Formula  Case  Method  Remark  Bond dissociation energy at 0 K [eV]
the gas-phase dissociation SiCl2(py) → SiCl(py) + Cl  py: pyridine  r2SCAN-D4//ωB97X-D3(BJ)  not checked against measurements  3.90
gas-phase HfHF3 fragmenting into HfHF2 and atomic fluorine  -  PBE0-D3(BJ)//ωB97X-D3(BJ)  not checked against measurements  6.97
the gas-phase dissociation Li(dmae) → Li + dmae  dmae: 2-dimethylaminoethoxo  CCSD(T)//ωB97X-D3(BJ)  not checked against measurements  4.39
gas-phase dissociation PMe2Ph → PMe2 + Ph  -  r2SCAN-D4//ωB97X-D3(BJ)  not checked against measurements  3.27